Computed values

Lu2Cu2Co2As3P in C2 / PBEsol (remark: doubtful: the cell and its end members may not have kept one structure) / energy of mixing from LuCuCoP2 and LuCuCoAs2 in the I-4m2 structure 4.134 meV/atom